ωB97X-D3(BJ) run on ligand-exchange intermediate for Ti(CH₃)₂Br₂(g) + Al(CH₃)₃(g) → Ti(CH₃)₃Br(g) + Al(CH₃)₂Br(g), spin singlet, original and newly formed bonds coexisting finished: Al-Br distance (bond that the reaction forms) = 2.43 Å, Al-Br Mayer bond order (bond that the reaction forms) = 0.58
HSE06 hybrid DFT run on wurtzite ZnO [P63mc], Ag on Zn's site, in its lowest form at each charge (remark: not checked against measurements) finished: relaxation volume (charge +1, Fermi level at the valence band top) = 8.2 Å³, relaxation volume (charge +1, Fermi level at the conduction band bottom) = 10.7 Å³, slope of the formation energy with tensile biaxial strain in the (001) plane (charge +1, Fermi level at the valence band top) = -130 meV/%, slope of the formation energy with tensile strain under uniaxial stress along [100] (charge +1, Fermi level at the valence band top, minimum over orientations) = -70 meV/%, slope of the formation energy with tensile strain under uniaxial stress along [100] (charge +1, Fermi level at the valence band top, maximum over orientations) = -20 meV/%
HSE06 ΔSCF on r2SCAN+rVV10 geometries run on bare rutile TiO2(110), surface Ti atom (bonded to 5 O, and to N of the adsorbate; 1.2 Å below the adsorbate-free surface's top heavy atom; one of 2 alike) beside the adsorbed product of the step N2H4 → NHNH2* + H* (N2H4 dissociates at a bond to H), coverage 0.87 per nm² (remark: its calibration, in a metal, may not carry over; the product may have lower forms; less sure for a transition metal in a compound) finished: core-level Ti 2p3/2 binding energy (from the vacuum level of the adsorbate-free surface, calibrated to one measured line) = 463.86 eV
PBE0-D3(BJ) on r2SCAN+rVV10 geometries run on SnO₂ in the amorphous state, reaction Sn-O + NH3 → Sn-NH2 + H-O of one molecule with one Sn-O bond, one representative bond, d(Sn–O) = 2.06 Å, forming ∠Sn–O–Sn = 119° and 131°, attacked Sn bound to 5 O, leaving O to 3 Sn (remark: the same calculation in r2SCAN+rVV10 missed its lab check on reaction energies; a learned potential made the glass; other bonds change too; the search is unsure in glasses with a metal) finished: reaction energy (from the free gas and the empty glass, negative if favourable) = 1.95 eV
RPBE//rev-vdW-DF2 run on reaction Ru(acac)2(CO)2* → Ru(acac)2(CO)* + CO* on Al/Ru-terminated RuAl(110), acac: acetylacetonate finished: energy of the transition state relative to the gas-phase reactant = 0.31 eV
r2SCAN on r2SCAN+rVV10 geometries run on bare β-Si3N4(0001), Ta atom (bonded to 5 N, and to N of the surface) of intact adsorbed Ta(NMe2)5, coverage 0.67 per nm² (remark: the surface is metastable, as it has a lower form; at best metastable, as a reacted form is lower) finished: Bader charge of Ta (ground state) = 2.57 e
RPBE//r2SCAN+rVV10 run on mono-H-terminated Ge(111), one H per top-layer Ge, etch step (*Ge)3GeBr + HF(g) → (*Ge)2GeBrF + *GeH (HF breaking the Ge-Ge back bond), A = 1.25 nm² per surface cell (remark: not checked against measurements) finished: adsorption energy before reaction (negative if bound) = -0.10 eV, reaction energy (from the separated reactants to the product) = 1.02 eV
rev-vdW-DF2 run on Ru(acac)2(CO)2 adsorbed on Ru(10-15), acac: acetylacetonate (remark: some starts fell apart, so it may be short-lived) finished: shortest bond from adsorbate Ru to surface Ru = 2.78 Å
ωB97M-V/SMD//B3LYP-D4 with no outer waters run on aqueous conversion of [Zn(C6H12NO4)(H2O)2]⁺ (distorted octahedral, singlet, ligand bound by 2 alcohol OH, 1 amine N and 1 carboxyl O, protonated at coordinated alcohol O ×2) to [Zn(C6H12NO4)(H2O)3]⁺ (octahedral, singlet, ligand bound by 1 alcohol OH, 1 amine N and 1 carboxyl O, protonated at alcohol O and coordinated alcohol O), balanced by liquid water; ligand, in any protonation state: bicinate (remark: not checked against measurements) finished: standard Gibbs energy change at 25 °C = 22.5 kJ/mol
r2SCAN+rVV10 run on alpha-cristobalite SiO₂ (101) surface carrying 4.9 × 10¹⁴ single silanols/cm², loss peak (mostly the antisymmetric C-H stretch of CH3 bonded to N; the higher in wavenumber of 2 such) in the infrared difference spectrum (after less before, reacting groups only, field normal to the surface, 20 cm-1 line width) of the step O-Hf(NEtMe)(OH)2* + H2O → O-Hf(OH)3* + HNEtMe (earlier: Hf(NEtMe)4 binds at O-H and loses NEtMe as HNEtMe, then H2O replaces the grafted group's NEtMe with OH, releasing HNEtMe (twice)), A_cell = 1.6 nm² (remark: not checked against measurements; the product may have lower forms) finished: infrared intensity lost (per cell, as that of one line of the same height) = 11 km/mol
harmonic transition-state theory on rev-vdW-DF2 run on reaction Al(EtCp)Cl2* → Al(EtCp)Cl* + Cl* on Al-terminated NiAl(100) (remark: this method missed its lab check on barriers) finished: log10 of the reaction probability per collision from the gas (300 °C) = 0.0
DD-RSH-CAM run on Aurivillius-phase strontium bismuth tantalum oxide [Cmc2₁, orthorhombic], carbon on the oxygen site, Wyckoff 8b site, 1-fold coordinated by Ta, mean neighbour distance 1.89 Å finished: distance from the C atom to its nearest neighbour, O (charge +6) = 1.25 Å, displacement of the C atom from the lattice site (charge +6) = 1.28 Å, distance from the C atom to its nearest neighbour, Ta (charge -2) = 1.96 Å, displacement of the C atom from the lattice site (charge -2) = 0.24 Å
optB88-vdW//rev-vdW-DF2 run on splitting of surface-bound NH₃ into surface-bound NH₂ and H on the rhodium (211) surface already carrying 1.7 cyclopentadienyl ligands per square nanometer, lateral cell area: 1.78 nm² (remark: the same calculation in rev-vdW-DF2 missed its lab check on clean surfaces' barriers; the search may have missed a lower arrangement of the layer; any barrier to entering the layer is left out) finished: energy of the transition state relative to the gas-phase reactant = -0.14 eV
HSE06//r2SCAN+rVV10 run on (111)-oriented bixbyite Y₂O₃ with 0.5 oxygen atoms per nm² of its clean surface exchanged for bromine at 2 Br per O, A = 1.94 nm² per surface cell finished: shift of the vacuum level from the unmodified surface (against the potential deep in the slab) = 0.40 eV
RPBE//rev-vdW-DF2 run on reaction Mo(C6H6)2* → Mo(cyclo[CCHCHCHCHCH])(C6H6)* + H* on Mo/Si-terminated tetragonal MoSi2(110) (remark: this method puts whole depositions too far uphill) finished: reaction energy (each species adsorbed separately) = -1.15 eV
HSE06+rVV10 on r2SCAN+rVV10 geometries run on one Re atom on free-standing monolayer 1T-HfS2 with one S vacancy in the upper face (remark: not checked against measurements) finished: barrier to pass through the sheet from where it lands (from above) = 1.74 eV, barrier to pass through the sheet from where it lands (from below) = 2.21 eV